First-principles data

r2SCAN+rVV10 predicts that monoclinic Cs₃TlIn₂I₆ (C2/m) has a mean Bader basin volume (Cs) of 41.6 Å³, a mean Bader basin volume (Tl) of 35.0 Å³, a mean Bader basin volume (In) of 34.1 Å³ and a mean Bader basin volume (I) of 57.2 Å³. r2SCAN+rVV10 shifted to the HSE06 gap predicts that triclinic AuSbCl₆ (P1̄) has a calculated onset above band gap of 0.26 eV, an onset of direct absorption at 10 per μm of 2.21 eV, a direct absorption at 589 nm of 0.00 per μm and an efficiency of an ideal solar cell 0.5 μm thick by direct absorption of 17.0 %. DFT-r2SCAN gives BaSr5Ag6 (Cmmm) a volume of 30 Å³ per atom. DFT-r2SCAN predicts that orthorhombic Nb₂Si (Pnma) has a volume of 16 Å³ per atom. DFT-r2SCAN gives orthorhombic LaSiAs₃ (Pna2₁) a mean electron mass of 0.45 electron masses. r2SCAN+rVV10 gives Ca2InGaSe5 (Cmc21) an electrons per atom (filled shells, Se 4p) of 4.9 and a band centre from the valence band top (filled shells, Se 4p) of -1.97 eV. DFT-r2SCAN predicts that Sr2Ga3Al5 (Ibam) has a field gradient Vzz (Sr) of 1.77 ×10²¹ V/m², a field gradient's asymmetry (Sr) of 0.06, a quadrupole coupling size (Sr) of 13.0 MHz and a highest NQR line (Sr) of 2.17 MHz. DFT-HSE06 predicts that monoclinic Na₂MgSn₂S₆ (C2/m) has a calculated band gap of 2.6 eV. DFT-r2SCAN predicts that MgAu4Ga (Cmmm) has an interband ε2 (0.5 eV) of 39, an interband ε2 (0.75 eV) of 41, an interband ε2 (1 eV) of 34, an interband ε2 (1.25 eV) of 25, an interband ε2 (1.5 eV) of 17 and an interband ε2 (2 eV) of 12. DFT-r2SCAN predicts that tetragonal BaYCo₄P₄ (P4/mmm) has a states at the Fermi level per eV per atom of its element (Ba 5d) of 0.36, a states at the Fermi level per eV per atom of its element (Y 4d) of 0.40, a states at the Fermi level per eV per atom of its element (Co 3d) of 0.59 and a states at the Fermi level per eV per atom of its element (P 3p) of 0.23. DFT-r2SCAN gives orthorhombic TiPSe (Immm) a nearest neighbours (P–P) of 2.29 Å, a nearest neighbours (Ti–P) of 2.60 Å and a nearest neighbours (Ti–Se) of 2.62 Å. DFT-HSE06 predicts that monoclinic K₃CeP₂S₈ (P2₁/c) has a calculated band gap of 3.5 eV. DFT-HSE06 gives trigonal CdIrAsO₆ (P3̄1c) a calculated band gap of 1.0 eV. DFT-r2SCAN predicts that Au2SnP2 (Cmcm) has a permittivity at 633 nm (ε1) of 0.58 and a permittivity at 633 nm (ε2) of 14. r2SCAN+rVV10 predicts that tetragonal NaGaPo₂ (I4/mcm) has a colour CIELAB (L*) of 70, a colour CIELAB (a*) of 1, a colour CIELAB (b*) of 3 and a colour CIELAB (C*) of 3. DFT-r2SCAN predicts that HfCrRuAl (F-43m) has a magnetisation of 0.57 T. DFT-r2SCAN predicts that tetragonal La₂Ni₄Ga₃Ge (P4̄m2) has an energy of formation of -0.6 eV per atom. DFT-r2SCAN gives cubic V₆IrSb (Pm3̄) a permittivity at 633 nm (ε1) of -3.0 and a permittivity at 633 nm (ε2) of 36. r2SCAN+rVV10 predicts that monoclinic ordered Cs₁.₅Li₀.₅USe₃ (C2/m) has a states at the Fermi level of 0.19 per eV per atom. DFT-HSE06 predicts that monoclinic FrFeF₃ (C2/m) has a calculated band gap of 3.5 eV. DFT-r2SCAN gives CaAu2Si2 (I4/mmm) a reflectance (450 nm) of 51 %, a reflectance (550 nm) of 41 %, a reflectance (633 nm) of 41 % and a reflectance (650 nm) of 42 %. DFT-r2SCAN predicts that orthorhombic YIrSi₂ (Cmcm) has a volume of 18 Å³ per atom. DFT-r2SCAN predicts that tetragonal RuZnSn₄ (I4/mcm) has a quadrupole coupling size (Zn) of 21.9 MHz, a highest NQR line (Zn) of 6.57 MHz, a field gradient Vzz (Sn) of 5.52 ×10²¹ V/m² and a field gradient's asymmetry (Sn) of 0.96. DFT-r2SCAN gives orthorhombic Mg₈Ir₂Pt (Immm) a mean Bader charge (Mg) of 1.52 e, a mean Bader charge (Ir) of -4.19 e and a mean Bader charge (Pt) of -3.77 e. DFT-r2SCAN gives monoclinic Cd₅(BO₃)₃Cl (Cm) an energy above hull of 4 meV/atom, a cohesive energy of 4.69 eV/atom and a density of 5.66 g/cm³. DFT-r2SCAN gives Hf2Se3 (P21/m) a states at Fermi level with spin-orbit coupling of 0.11 per eV per atom. DFT-HSE06 predicts that orthorhombic La₂US₅ (Pnma) has a calculated band gap of 1.6 eV. DFT-r2SCAN predicts that tetragonal La₂Cu₂O₅ (P4₂/m) has a mean electron mass of 8.00 electron masses. r2SCAN+rVV10 predicts that monoclinic InGeF₃ (P2₁/m) has an energy of formation of -2.1 eV per atom. DFT-r2SCAN predicts that monoclinic AuSc₆Se₅ (C2/m) (remark: metallic, and in good metals electrons carry most of the heat) has a bulk over shear modulus of 1.61, a longitudinal sound speed of 5.01 km/s, a transverse sound speed of 2.92 km/s, a mean sound speed of 3.23 km/s, a Debye temperature of 350 K and a minimum lattice thermal conductivity of 0.80 W/(m K). DFT-r2SCAN predicts that hexagonal SrAgSi (P6̄m2) has a permittivity at 633 nm (ε1) of -4.4 and a permittivity at 633 nm (ε2) of 15. r2SCAN+U+rVV10 gives monoclinic Na₂Co₂(C₂O₄)₃·2H₂O (P2₁/c) a field gradient Vzz (Na) of -0.99 ×10²¹ V/m², a field gradient's asymmetry (Na) of 0.16, a quadrupole coupling size (Na) of 2.50 MHz, a highest NQR line (Na) of 1.26 MHz, a field gradient Vzz (Co) of 10.5 ×10²¹ V/m² and a field gradient's asymmetry (Co) of 0.15.